Relaxed structures from a DFT study of F on O's site next to Y on Hf's site in HfO2 (P21/c)

They can include metastable forms and reference structures, such as a clean host or a free molecule. Learned potentials proposed many of the starting structures, and made any amorphous part.

A periodic cell (FHf47O95Y, charge +1, net moment 1 μB), relaxed in HSE06:
144
Lattice="-4.2463 10.3485 -5.2284 4.2463 10.3485 5.2284 11.134 -5.1742 -5.2284" pbc="T T T"
Hf 7.747 7.602 -9.009
O 6.252 6.476 -8.004
O 6.604 3.829 -7.808
O 6.714 9.082 -7.728
O 8.514 1.716 -7.042
O 3.419 6.876 -7.045
F 8.589 6.95 -7.012
Hf 5.073 2.773 -6.766
Hf -0.003 7.989 -6.757
Hf 5.121 7.97 -6.75
Hf 7.327 0.208 -6.324
Y 7.3 5.268 -6.337
Hf 2.213 5.388 -6.32
Hf 2.21 10.561 -6.324
Hf 7.346 10.556 -6.312
O 9.05 -0.874 -6.026
O 3.933 4.307 -6.033
O 9.178 4.291 -5.959
O 9.074 9.449 -6.034
O -1.194 9.483 -6.013
O 3.929 9.47 -6.032
O 10.902 -3.83 -5.365
O 5.762 1.307 -5.351
O 10.901 1.325 -5.343
O 0.643 6.513 -5.35
O 10.897 6.52 -5.336
O 0.641 11.677 -5.342
O 5.77 11.686 -5.346
O 10.892 11.669 -5.328
O 5.76 6.541 -5.248
O 6.186 3.791 -5.078
O 1.122 9.024 -5.116
O 6.24 9.04 -5.114
O 8.084 0.897 -4.437
O 2.939 6.043 -4.424
O -2.191 11.234 -4.381
O 2.952 11.225 -4.438
O 8.073 11.18 -4.406
O 8.223 6.195 -4.325
Hf 4.654 10.147 -4.15
Hf 9.806 10.127 -4.152
Hf 9.78 -0.196 -4.143
Hf 9.933 4.899 -4.116
Hf 4.649 4.954 -4.127
Hf -0.461 10.14 -4.135
Hf 9.796 15.296 -4.149
Hf 12.058 2.342 -3.689
Hf 6.885 2.369 -3.692
Hf 12.039 7.546 -3.688
Hf 1.775 7.555 -3.71
Hf 6.785 7.604 -3.65
Hf 1.784 12.718 -3.712
Hf 6.881 12.716 -3.709
Hf 12.016 12.716 -3.698
O 8.627 8.518 -3.488
O 8.621 -1.697 -3.401
O 3.477 3.457 -3.402
O 8.587 3.543 -3.403
O 3.499 8.632 -3.411
O -1.659 8.659 -3.391
O -1.628 13.8 -3.382
O 3.493 13.801 -3.417
O 8.566 13.815 -3.428
O 5.327 1.252 -2.733
O 10.454 1.253 -2.726
O 0.211 6.431 -2.739
O 5.293 6.418 -2.686
O 10.482 6.402 -2.708
O 0.191 11.626 -2.719
O 5.31 11.595 -2.726
O 10.445 11.569 -2.729
O 5.339 16.784 -2.726
O 5.813 -1.253 -2.506
O 0.679 3.921 -2.505
O 5.796 3.917 -2.483
O 10.955 3.889 -2.495
O 0.677 9.103 -2.506
O 5.799 9.091 -2.498
O 10.902 9.073 -2.514
O 0.713 14.288 -2.494
O 5.798 14.263 -2.504
O 2.511 1.708 -1.807
O 7.65 1.711 -1.82
O 12.785 1.696 -1.8
O 2.505 6.899 -1.804
O 7.6 6.904 -1.785
O 12.776 6.887 -1.815
O 2.507 12.068 -1.813
O 7.615 12.056 -1.821
O 2.525 17.261 -1.811
Hf -0.9 2.808 -1.544
Hf 4.226 2.798 -1.522
Hf 9.353 2.81 -1.521
Hf 9.351 7.939 -1.521
Hf -0.884 7.965 -1.53
Hf 4.214 7.97 -1.506
Hf 4.235 13.149 -1.527
Hf -0.762 13.221 -1.515
Hf 1.333 0.21 -1.085
Hf 1.336 5.393 -1.1
Hf 6.447 5.383 -1.064
Hf 11.596 5.386 -1.072
Hf 1.346 10.561 -1.09
Hf 6.449 10.563 -1.078
Hf 1.37 15.773 -1.078
O 3.042 4.291 -0.789
O 8.168 4.297 -0.787
O 13.31 4.296 -0.8
O 3.061 9.49 -0.803
O 8.185 9.474 -0.842
O 3.064 14.658 -0.807
O 4.874 6.505 -0.091
O 10.01 6.5 -0.11
O 4.884 11.68 -0.11
O 5.355 3.84 0.126
O 10.484 3.846 0.106
O 0.231 3.851 0.099
O 0.332 8.999 0.137
O 5.365 9.016 0.113
O 10.492 9.005 0.107
O 0.272 14.202 0.107
O 5.371 14.189 0.111
O 0.245 19.365 0.098
O 2.078 6.029 0.8
O 7.194 6.041 0.821
O 12.337 6.059 0.794
O 2.071 11.218 0.806
O 7.205 11.221 0.791
O 2.094 16.409 0.797
Hf 3.793 4.96 1.091
Hf 8.916 4.961 1.094
Hf 3.795 10.136 1.093
Hf 8.924 10.132 1.071
Hf 3.809 15.313 1.08
Hf 6.021 7.554 1.529
Hf 11.153 7.55 1.531
Hf 6.016 12.716 1.529
O 2.631 8.62 1.82
O 7.744 8.639 1.805
O 2.608 13.82 1.809
O 4.455 6.432 2.515
O 4.445 11.606 2.495
O 4.936 9.1 2.727
Hf 3.368 7.973 3.703

A periodic cell (FHf47O95Y), relaxed in HSE06:
144
Lattice="-4.2463 10.3485 -5.2284 4.2463 10.3485 5.2284 11.134 -5.1742 -5.2284" pbc="T T T"
Hf 7.748 7.6 -9.01
O 6.252 6.479 -8.009
O 6.604 3.827 -7.804
O 6.715 9.083 -7.737
O 3.408 6.876 -7.05
O 8.516 1.721 -7.039
F 8.595 6.948 -7.038
Hf 5.076 2.775 -6.763
Hf -0.003 7.988 -6.755
Hf 5.123 7.966 -6.749
Hf 7.335 0.211 -6.323
Y 7.289 5.289 -6.292
Hf 2.212 5.386 -6.321
Hf 2.218 10.556 -6.312
Hf 7.349 10.56 -6.317
O 9.06 -0.874 -6.029
O 3.918 4.296 -6.029
O 9.179 4.301 -6.005
O 9.066 9.437 -6.022
O -1.192 9.486 -6.016
O 3.935 9.462 -6.026
O 10.905 -3.827 -5.369
O 0.639 6.511 -5.35
O 5.771 11.675 -5.351
O 5.761 1.297 -5.35
O 10.899 1.33 -5.344
O 5.689 6.548 -5.277
O 10.909 6.538 -5.343
O 0.646 11.676 -5.337
O 10.903 11.689 -5.336
O 6.163 3.771 -5.077
O 1.119 9.02 -5.115
O 6.268 9.027 -5.121
O 8.078 0.877 -4.431
O 2.93 6.034 -4.422
O 8.136 6.103 -4.372
O -2.186 11.236 -4.388
O 2.961 11.213 -4.428
O 8.094 11.232 -4.444
Hf 9.784 -0.201 -4.142
Hf 4.655 4.964 -4.129
Hf 9.803 4.959 -4.135
Hf -0.46 10.138 -4.134
Hf 4.683 10.122 -4.145
Hf 9.794 10.127 -4.134
Hf 9.795 15.298 -4.143
Hf 6.884 2.36 -3.69
Hf 12.035 2.375 -3.698
Hf 6.896 7.534 -3.692
Hf 12.033 7.543 -3.693
Hf 1.776 7.55 -3.708
Hf 1.789 12.709 -3.711
Hf 6.883 12.716 -3.714
Hf 12.014 12.724 -3.696
O 8.619 -1.699 -3.409
O 3.477 3.465 -3.394
O 8.603 3.466 -3.412
O -1.648 8.646 -3.408
O 3.496 8.629 -3.416
O 8.606 8.662 -3.388
O -1.63 13.812 -3.384
O 3.493 13.802 -3.421
O 8.557 13.833 -3.414
O 5.321 1.252 -2.722
O 10.457 1.251 -2.728
O 0.214 6.429 -2.737
O 5.324 6.419 -2.697
O 10.472 6.43 -2.716
O 0.19 11.623 -2.72
O 5.314 11.599 -2.733
O 10.446 11.572 -2.725
O 5.332 16.784 -2.729
O 5.813 -1.255 -2.501
O 0.68 3.922 -2.504
O 5.8 3.914 -2.48
O 10.931 3.911 -2.495
O 0.682 9.101 -2.508
O 5.801 9.091 -2.499
O 10.942 9.078 -2.504
O 0.711 14.289 -2.492
O 5.794 14.265 -2.503
O 2.512 1.712 -1.803
O 7.643 1.703 -1.808
O 12.786 1.699 -1.819
O 2.518 6.892 -1.814
O 7.632 6.894 -1.788
O 12.784 6.876 -1.824
O 7.626 12.038 -1.832
O 2.506 12.067 -1.813
O 2.523 17.259 -1.809
Hf -0.899 2.807 -1.549
Hf 4.231 2.8 -1.519
Hf 9.355 2.803 -1.53
Hf -0.879 7.973 -1.526
Hf 4.238 7.973 -1.526
Hf 9.356 7.973 -1.524
Hf 4.232 13.146 -1.53
Hf -0.763 13.223 -1.513
Hf 1.333 0.212 -1.087
Hf 1.339 5.401 -1.099
Hf 6.456 5.387 -1.077
Hf 11.585 5.388 -1.085
Hf 1.336 10.553 -1.078
Hf 6.452 10.553 -1.086
Hf 1.364 15.775 -1.073
O 3.041 4.293 -0.787
O 8.171 4.296 -0.796
O 13.302 4.292 -0.794
O 3.062 9.482 -0.806
O 8.17 9.466 -0.788
O 3.062 14.658 -0.808
O 4.882 6.505 -0.101
O 10.014 6.498 -0.11
O 4.889 11.676 -0.118
O 5.356 3.84 0.127
O 10.483 3.842 0.108
O 0.237 3.853 0.097
O 0.307 9.019 0.132
O 5.368 9.013 0.115
O 10.494 9.007 0.11
O 0.266 14.214 0.111
O 5.366 14.185 0.111
O 0.245 19.378 0.1
O 7.197 6.044 0.815
O 2.078 6.051 0.793
O 12.339 6.063 0.788
O 2.084 11.225 0.8
O 7.206 11.229 0.797
O 2.091 16.405 0.803
Hf 3.789 4.967 1.086
Hf 8.919 4.961 1.088
Hf 3.796 10.135 1.085
Hf 8.921 10.131 1.081
Hf 3.806 15.311 1.081
Hf 11.153 7.546 1.527
Hf 6.022 7.551 1.528
Hf 6.022 12.719 1.528
O 2.622 8.635 1.819
O 7.738 8.641 1.82
O 2.613 13.815 1.805
O 4.455 6.434 2.507
O 4.452 11.605 2.491
O 4.933 9.098 2.727
Hf 3.359 7.978 3.7

A periodic cell (FHf47O95Y, charge -1, net moment 1 μB), relaxed in HSE06:
144
Lattice="-4.2463 10.3485 -5.2284 4.2463 10.3485 5.2284 11.134 -5.1742 -5.2284" pbc="T T T"
Hf 7.756 7.6 -9.004
O 6.251 6.481 -8.012
O 6.61 3.834 -7.806
O 6.711 9.088 -7.738
O 3.41 6.874 -7.051
O 8.518 1.72 -7.039
F 8.586 6.984 -7.038
Hf 5.084 2.779 -6.765
Hf -0.026 7.977 -6.753
Hf 5.125 7.967 -6.75
Hf 7.335 0.212 -6.323
Y 7.307 5.304 -6.301
Hf 2.21 5.386 -6.318
Hf 2.219 10.552 -6.315
Hf 7.351 10.557 -6.3
O 9.059 -0.874 -6.027
O 3.921 4.299 -6.029
O 9.188 4.307 -6.013
O 8.989 9.412 -5.953
O -1.193 9.489 -6.018
O 3.934 9.457 -6.035
O 10.907 -3.825 -5.368
O 0.638 6.509 -5.351
O 5.764 1.301 -5.348
O 10.902 1.326 -5.345
O 5.695 6.546 -5.283
O 10.923 6.549 -5.335
O 0.643 11.673 -5.347
O 5.764 11.681 -5.347
O 10.869 11.699 -5.324
O 6.173 3.776 -5.088
O 1.116 9.017 -5.112
O 6.249 9.024 -5.111
O 8.081 0.877 -4.431
O 2.935 6.039 -4.425
O 8.136 6.103 -4.368
O -2.185 11.233 -4.385
O 2.97 11.194 -4.446
O 8.081 11.242 -4.423
Hf 9.788 -0.201 -4.139
Hf 4.662 4.966 -4.137
Hf 9.815 4.971 -4.142
Hf -0.454 10.14 -4.128
Hf 4.68 10.121 -4.143
Hf 9.781 10.125 -4.132
Hf 9.798 15.298 -4.143
Hf 6.89 2.365 -3.694
Hf 12.038 2.371 -3.697
Hf 1.773 7.548 -3.706
Hf 6.899 7.536 -3.688
Hf 12.025 7.541 -3.7
Hf 1.786 12.702 -3.725
Hf 6.877 12.721 -3.706
Hf 12.017 12.717 -3.705
O 3.538 13.763 -3.451
O 8.617 -1.699 -3.41
O 3.477 3.472 -3.396
O 8.612 3.466 -3.422
O -1.644 8.643 -3.41
O 3.495 8.626 -3.414
O 8.594 8.669 -3.36
O -1.618 13.809 -3.403
O 8.559 13.838 -3.411
O 5.326 1.255 -2.726
O 10.454 1.257 -2.732
O 0.212 6.427 -2.74
O 5.326 6.418 -2.702
O 10.466 6.434 -2.709
O 0.204 11.607 -2.726
O 5.327 11.589 -2.73
O 10.446 11.576 -2.718
O 5.33 16.78 -2.728
O 0.877 14.241 -2.581
O 5.808 -1.26 -2.498
O 0.68 3.923 -2.502
O 5.806 3.916 -2.499
O 10.934 3.917 -2.495
O 0.685 9.092 -2.504
O 5.8 9.087 -2.49
O 10.935 9.079 -2.493
O 5.804 14.269 -2.497
O 2.513 1.717 -1.803
O 7.645 1.706 -1.813
O 12.784 1.699 -1.815
O 2.521 6.887 -1.816
O 7.631 6.897 -1.783
O 12.786 6.873 -1.823
O 2.53 12.039 -1.83
O 7.629 12.046 -1.821
O 2.509 17.254 -1.813
Hf -0.898 2.81 -1.551
Hf -0.74 13.314 -1.552
Hf 4.233 2.809 -1.522
Hf 9.359 2.804 -1.534
Hf -0.874 7.971 -1.527
Hf 4.237 7.977 -1.521
Hf 9.354 7.976 -1.515
Hf 4.223 13.15 -1.535
Hf 1.335 0.215 -1.088
Hf 1.348 5.397 -1.094
Hf 6.455 5.383 -1.081
Hf 11.586 5.392 -1.084
Hf 1.327 10.57 -1.081
Hf 6.452 10.557 -1.082
Hf 1.29 15.737 -1.098
O 3.041 4.291 -0.781
O 8.181 4.304 -0.809
O 13.302 4.295 -0.79
O 3.057 9.474 -0.799
O 8.17 9.47 -0.778
O 3.049 14.639 -0.808
O 4.891 6.508 -0.105
O 10.019 6.501 -0.105
O 4.894 11.681 -0.118
O 5.366 3.839 0.088
O 10.489 3.845 0.107
O 0.238 3.854 0.101
O 0.308 9.016 0.133
O 5.369 9.019 0.118
O 10.494 9.01 0.118
O 0.279 14.224 0.144
O 5.367 14.191 0.112
O 0.249 19.38 0.098
O 7.205 6.036 0.81
O 2.085 6.055 0.797
O 12.342 6.066 0.791
O 2.098 11.238 0.794
O 7.206 11.233 0.804
O 2.078 16.407 0.792
Hf 3.809 4.97 1.114
Hf 8.92 4.954 1.086
Hf 3.796 10.136 1.084
Hf 8.921 10.135 1.088
Hf 3.782 15.313 1.065
Hf 6.029 7.544 1.528
Hf 11.15 7.546 1.532
Hf 6.018 12.727 1.528
O 2.614 8.646 1.826
O 7.74 8.643 1.821
O 2.609 13.818 1.812
O 4.456 6.478 2.491
O 4.451 11.613 2.49
O 4.932 9.112 2.726
Hf 3.361 7.978 3.7

A periodic cell (FHf47O95Y, charge +1, net moment 1 μB), relaxed in DD-r2SCAN (22% exact exchange):
144
Lattice="-4.2408 10.328 -5.2028 4.2408 10.328 5.2028 11.0645 -5.164 -5.2028" pbc="T T T"
Hf 7.681 7.589 -8.962
O 6.189 6.462 -7.96
O 6.553 3.819 -7.778
O 6.664 9.066 -7.693
O 8.436 1.734 -6.99
O 3.366 6.884 -6.992
F 8.501 6.971 -6.945
Hf 5.03 2.764 -6.731
Hf -0.022 7.97 -6.722
Hf 5.077 7.951 -6.714
Hf 7.271 0.205 -6.292
Y 7.253 5.253 -6.318
Hf 2.183 5.374 -6.289
Hf 2.178 10.537 -6.292
Hf 7.288 10.535 -6.28
O 9.002 -0.852 -6.015
O 3.915 4.322 -6.021
O 9.145 4.305 -5.955
O 9.02 9.448 -6.018
O -1.191 9.488 -6.001
O 3.905 9.473 -6.019
O 10.826 -3.821 -5.333
O 5.711 1.308 -5.318
O 10.826 1.322 -5.312
O 0.619 6.502 -5.318
O 10.814 6.509 -5.303
O 10.817 11.648 -5.297
O 0.614 11.657 -5.309
O 5.716 11.667 -5.314
O 5.721 6.535 -5.218
O 6.149 3.782 -5.056
O 1.107 9.004 -5.096
O 6.199 9.026 -5.09
O 8.019 0.877 -4.397
O 2.9 6.012 -4.383
O 8.005 11.148 -4.371
O 2.906 11.181 -4.395
O 8.151 6.128 -4.278
O -2.211 11.188 -4.332
Hf 9.722 -0.194 -4.122
Hf 9.892 4.88 -4.097
Hf 4.619 4.951 -4.107
Hf -0.47 10.122 -4.113
Hf 4.618 10.133 -4.128
Hf 9.736 10.104 -4.124
Hf 9.736 15.269 -4.13
Hf 11.991 2.335 -3.671
Hf 6.838 2.367 -3.674
Hf 1.754 7.543 -3.692
Hf 11.965 7.535 -3.669
Hf 1.762 12.697 -3.693
Hf 6.833 12.696 -3.69
Hf 11.944 12.69 -3.683
Hf 6.742 7.609 -3.626
O 8.582 8.498 -3.476
O 8.581 -1.713 -3.402
O 3.466 3.432 -3.404
O 8.548 3.521 -3.405
O -1.644 8.615 -3.398
O 3.487 8.594 -3.412
O -1.618 13.753 -3.38
O 3.481 13.753 -3.419
O 8.525 13.771 -3.427
O 5.285 1.25 -2.712
O 10.388 1.249 -2.706
O 0.198 6.414 -2.721
O 5.256 6.407 -2.669
O 10.414 6.384 -2.692
O 10.377 11.542 -2.709
O 0.174 11.599 -2.699
O 5.268 11.572 -2.706
O 5.298 16.75 -2.707
O 5.781 -1.248 -2.498
O 0.674 3.914 -2.497
O 5.767 3.915 -2.475
O 10.906 3.879 -2.486
O 0.674 9.086 -2.5
O 5.764 9.079 -2.486
O 10.851 9.055 -2.504
O 5.768 14.24 -2.495
O 0.706 14.26 -2.486
O 2.476 1.728 -1.775
O 7.592 1.729 -1.792
O 12.706 1.71 -1.775
O 2.471 6.907 -1.775
O 7.545 6.911 -1.76
O 12.692 6.894 -1.787
O 2.472 12.068 -1.784
O 7.556 12.055 -1.791
O 2.489 17.249 -1.78
Hf -0.9 2.798 -1.535
Hf 4.203 2.79 -1.514
Hf 9.303 2.803 -1.512
Hf -0.88 7.941 -1.526
Hf 9.299 7.927 -1.516
Hf 4.187 7.952 -1.495
Hf 4.211 13.121 -1.518
Hf -0.763 13.192 -1.506
Hf 1.32 0.207 -1.078
Hf 1.324 5.377 -1.095
Hf 6.41 5.371 -1.059
Hf 11.532 5.373 -1.066
Hf 1.333 10.537 -1.087
Hf 6.412 10.541 -1.068
Hf 1.356 15.738 -1.071
O 3.04 4.304 -0.803
O 8.139 4.312 -0.8
O 13.255 4.308 -0.814
O 3.058 9.496 -0.82
O 8.151 9.475 -0.846
O 3.061 14.651 -0.822
O 4.842 6.495 -0.085
O 9.954 6.491 -0.105
O 4.852 11.66 -0.102
O 0.236 3.841 0.094
O 5.336 3.831 0.121
O 10.437 3.838 0.102
O 0.346 8.972 0.129
O 5.342 8.997 0.111
O 10.446 8.988 0.102
O 0.273 14.172 0.103
O 5.352 14.159 0.106
O 0.25 19.325 0.093
O 2.055 5.991 0.814
O 7.144 6.01 0.836
O 12.264 6.029 0.807
O 2.042 11.171 0.822
O 7.157 11.18 0.809
O 2.07 16.351 0.813
Hf 3.78 4.952 1.087
Hf 8.876 4.956 1.089
Hf 3.778 10.12 1.089
Hf 8.883 10.114 1.069
Hf 3.794 15.284 1.075
Hf 5.993 7.543 1.523
Hf 11.1 7.54 1.523
Hf 5.989 12.696 1.523
O 2.64 8.58 1.791
O 7.723 8.602 1.782
O 2.617 13.768 1.78
O 4.434 6.415 2.507
O 4.424 11.58 2.49
O 4.925 9.084 2.711
Hf 3.363 7.954 3.687

A periodic cell (FHf47O95Y), relaxed in DD-r2SCAN (22% exact exchange):
144
Lattice="-4.2408 10.328 -5.2028 4.2408 10.328 5.2028 11.0645 -5.164 -5.2028" pbc="T T T"
Hf 7.682 7.586 -8.964
O 6.187 6.468 -7.964
O 6.553 3.821 -7.77
O 6.663 9.068 -7.702
O 8.436 1.742 -6.982
O 3.353 6.884 -6.997
F 8.51 6.966 -6.982
Hf 5.033 2.767 -6.727
Hf 5.077 7.948 -6.715
Hf -0.023 7.969 -6.719
Hf 7.278 0.208 -6.29
Y 7.238 5.28 -6.266
Hf 2.18 5.373 -6.289
Hf 2.184 10.532 -6.28
Hf 7.29 10.536 -6.284
O 9.01 -0.851 -6.017
O 3.895 4.309 -6.017
O 9.142 4.326 -6.002
O 9.014 9.436 -6.006
O -1.191 9.489 -6.004
O 3.91 9.465 -6.013
O 10.827 -3.819 -5.336
O 5.709 1.296 -5.317
O 10.821 1.329 -5.311
O 0.612 6.5 -5.317
O 10.832 6.529 -5.309
O 0.618 11.655 -5.304
O 5.718 11.655 -5.318
O 10.825 11.667 -5.304
O 5.639 6.539 -5.246
O 6.121 3.761 -5.055
O 1.103 9 -5.094
O 6.226 9.008 -5.098
O 8.01 0.855 -4.389
O 2.887 6.002 -4.381
O 2.916 11.17 -4.386
O 8.025 11.191 -4.403
O 8.068 6.072 -4.33
O -2.205 11.192 -4.343
Hf 9.725 -0.198 -4.12
Hf 4.621 4.957 -4.107
Hf 9.745 4.954 -4.114
Hf -0.47 10.121 -4.111
Hf 4.647 10.106 -4.123
Hf 9.733 10.111 -4.112
Hf 9.735 15.272 -4.122
Hf 6.836 2.358 -3.671
Hf 11.962 2.372 -3.679
Hf 1.754 7.539 -3.689
Hf 6.847 7.523 -3.671
Hf 11.96 7.532 -3.674
Hf 1.766 12.687 -3.692
Hf 6.835 12.695 -3.694
Hf 11.942 12.702 -3.678
O 8.578 -1.715 -3.409
O 3.463 3.437 -3.394
O 8.565 3.439 -3.416
O -1.634 8.604 -3.411
O 3.481 8.592 -3.416
O 8.564 8.626 -3.386
O -1.621 13.765 -3.383
O 3.479 13.753 -3.422
O 8.517 13.787 -3.414
O 5.279 1.248 -2.702
O 10.389 1.247 -2.707
O 0.197 6.414 -2.717
O 5.281 6.405 -2.678
O 10.404 6.417 -2.697
O 10.379 11.548 -2.706
O 0.172 11.597 -2.7
O 5.271 11.574 -2.713
O 5.288 16.749 -2.709
O 5.781 -1.25 -2.493
O 0.674 3.917 -2.495
O 5.769 3.909 -2.472
O 10.875 3.906 -2.487
O 0.677 9.084 -2.5
O 5.769 9.076 -2.49
O 10.885 9.064 -2.495
O 5.762 14.24 -2.494
O 0.704 14.262 -2.484
O 2.477 1.731 -1.772
O 7.584 1.722 -1.779
O 12.703 1.715 -1.79
O 2.484 6.9 -1.786
O 7.572 6.903 -1.758
O 12.7 6.883 -1.795
O 7.566 12.037 -1.802
O 2.47 12.065 -1.784
O 2.487 17.247 -1.779
Hf -0.899 2.799 -1.539
Hf 4.206 2.792 -1.51
Hf 9.304 2.795 -1.521
Hf -0.879 7.955 -1.517
Hf 4.211 7.955 -1.516
Hf 9.304 7.955 -1.515
Hf 4.207 13.117 -1.52
Hf -0.765 13.193 -1.504
Hf 1.32 0.208 -1.081
Hf 1.326 5.388 -1.092
Hf 6.417 5.374 -1.071
Hf 11.521 5.375 -1.079
Hf 1.322 10.529 -1.072
Hf 6.414 10.529 -1.079
Hf 1.35 15.74 -1.068
O 3.037 4.306 -0.8
O 8.142 4.31 -0.81
O 13.247 4.304 -0.807
O 3.057 9.485 -0.819
O 8.14 9.468 -0.8
O 3.058 14.651 -0.821
O 4.849 6.495 -0.094
O 9.956 6.488 -0.103
O 4.856 11.656 -0.111
O 0.24 3.843 0.092
O 5.335 3.83 0.123
O 10.436 3.833 0.104
O 0.311 8.996 0.128
O 5.345 8.994 0.111
O 10.447 8.988 0.106
O 0.27 14.184 0.107
O 5.344 14.155 0.106
O 0.249 19.336 0.096
O 2.053 6.018 0.808
O 7.147 6.01 0.832
O 12.265 6.032 0.803
O 2.059 11.182 0.816
O 7.155 11.185 0.814
O 2.066 16.349 0.819
Hf 3.773 4.96 1.082
Hf 8.878 4.955 1.084
Hf 3.78 10.118 1.082
Hf 8.879 10.115 1.079
Hf 3.791 15.284 1.078
Hf 5.994 7.539 1.522
Hf 11.099 7.535 1.52
Hf 5.992 12.697 1.522
O 2.627 8.597 1.794
O 7.718 8.603 1.795
O 2.619 13.766 1.779
O 4.433 6.419 2.501
O 4.429 11.58 2.486
O 4.921 9.083 2.71
Hf 3.353 7.959 3.684

A periodic cell (FHf47O95Y, charge -1, net moment 1 μB), relaxed in DD-r2SCAN (22% exact exchange):
144
Lattice="-4.2408 10.328 -5.2028 4.2408 10.328 5.2028 11.0645 -5.164 -5.2028" pbc="T T T"
Hf 7.691 7.587 -8.957
O 6.187 6.47 -7.967
O 6.559 3.829 -7.773
O 6.66 9.073 -7.702
O 8.439 1.741 -6.982
O 3.355 6.882 -6.996
F 8.507 6.997 -6.989
Hf 5.041 2.772 -6.729
Hf 5.08 7.949 -6.715
Hf -0.047 7.957 -6.717
Hf 7.278 0.21 -6.289
Y 7.257 5.296 -6.275
Hf 2.177 5.373 -6.285
Hf 2.186 10.528 -6.284
Hf 7.291 10.534 -6.265
O 9.01 -0.851 -6.013
O 3.898 4.312 -6.017
O 9.151 4.331 -6.007
O -1.192 9.492 -6.005
O 3.911 9.461 -6.023
O 8.925 9.4 -5.924
O 10.831 -3.817 -5.335
O 5.712 1.3 -5.315
O 10.825 1.325 -5.311
O 0.611 6.498 -5.317
O 5.646 6.537 -5.252
O 10.849 6.54 -5.3
O 0.617 11.651 -5.316
O 5.711 11.66 -5.314
O 10.791 11.675 -5.293
O 6.132 3.766 -5.067
O 1.1 8.996 -5.091
O 6.205 9.004 -5.087
O 8.013 0.854 -4.388
O 2.893 6.006 -4.383
O 2.926 11.148 -4.404
O 8.013 11.203 -4.381
O 8.07 6.073 -4.326
O -2.203 11.191 -4.341
Hf 9.729 -0.198 -4.117
Hf 4.629 4.959 -4.115
Hf 9.759 4.966 -4.121
Hf -0.463 10.123 -4.104
Hf 4.645 10.104 -4.12
Hf 9.72 10.107 -4.107
Hf 9.739 15.271 -4.122
Hf 6.844 2.364 -3.676
Hf 11.966 2.368 -3.678
Hf 1.75 7.536 -3.687
Hf 6.85 7.525 -3.667
Hf 11.953 7.53 -3.679
Hf 1.767 12.679 -3.709
Hf 6.828 12.701 -3.685
Hf 11.945 12.694 -3.687
O 3.526 13.714 -3.453
O 8.577 -1.715 -3.41
O 3.464 3.443 -3.398
O 8.574 3.441 -3.425
O -1.631 8.603 -3.411
O 3.481 8.588 -3.413
O 8.552 8.634 -3.352
O -1.609 13.768 -3.402
O 8.518 13.791 -3.41
O 5.284 1.251 -2.706
O 10.386 1.253 -2.711
O 0.195 6.412 -2.719
O 5.284 6.404 -2.683
O 10.4 6.42 -2.688
O 0.191 11.583 -2.709
O 5.285 11.564 -2.708
O 10.38 11.552 -2.698
O 5.287 16.745 -2.707
O 0.876 14.216 -2.576
O 5.776 -1.255 -2.489
O 0.674 3.917 -2.493
O 5.775 3.911 -2.492
O 10.879 3.912 -2.486
O 0.68 9.076 -2.495
O 5.768 9.072 -2.48
O 10.878 9.064 -2.482
O 5.772 14.244 -2.487
O 2.478 1.735 -1.772
O 7.585 1.726 -1.784
O 12.703 1.711 -1.788
O 2.487 6.894 -1.788
O 7.571 6.905 -1.752
O 12.703 6.88 -1.793
O 2.499 12.034 -1.804
O 7.57 12.045 -1.789
O 2.473 17.24 -1.783
Hf -0.898 2.801 -1.54
Hf 4.209 2.8 -1.514
Hf 9.309 2.796 -1.525
Hf -0.873 7.953 -1.518
Hf 4.21 7.958 -1.511
Hf 9.303 7.958 -1.503
Hf 4.198 13.121 -1.525
Hf -0.74 13.29 -1.545
Hf 1.322 0.211 -1.082
Hf 1.335 5.383 -1.088
Hf 6.417 5.37 -1.076
Hf 11.523 5.378 -1.076
Hf 1.312 10.548 -1.076
Hf 6.414 10.533 -1.075
Hf 1.274 15.699 -1.093
O 3.039 4.304 -0.796
O 8.152 4.318 -0.823
O 13.247 4.305 -0.802
O 3.051 9.475 -0.811
O 8.14 9.473 -0.788
O 3.043 14.629 -0.82
O 4.859 6.497 -0.099
O 9.961 6.49 -0.097
O 4.861 11.66 -0.11
O 0.242 3.844 0.097
O 5.345 3.827 0.082
O 10.442 3.835 0.103
O 0.313 8.993 0.129
O 5.346 8.999 0.114
O 10.447 8.991 0.115
O 0.283 14.194 0.145
O 5.345 14.161 0.108
O 0.253 19.338 0.093
O 2.064 6.024 0.81
O 7.154 6.002 0.827
O 12.267 6.034 0.807
O 2.074 11.196 0.81
O 7.155 11.188 0.822
O 2.053 16.352 0.809
Hf 8.878 4.948 1.083
Hf 3.796 4.963 1.108
Hf 3.78 10.119 1.081
Hf 8.88 10.118 1.086
Hf 3.766 15.285 1.062
Hf 6 7.533 1.522
Hf 11.096 7.535 1.526
Hf 5.989 12.705 1.522
O 2.619 8.609 1.802
O 7.721 8.603 1.795
O 2.616 13.769 1.789
O 4.434 6.461 2.482
O 4.429 11.587 2.486
O 4.921 9.095 2.709
Hf 3.355 7.959 3.684
